Simulation summary

Within r2SCAN+U, Mn3 Ni1 O12 Y4 in P-1, no. 2 is found to have a proportion of the positive part of the thermal expansion coefficient α at room temperature cancelled by phonons with Grüneisen parameter γ < 0, from r2SCAN with a Hubbard U correction of 0.00 % and an average linear thermal expansion coefficient at room temperature from r2SCAN+U in the full quasi-harmonic approximation of 8.2 10⁻⁶/K.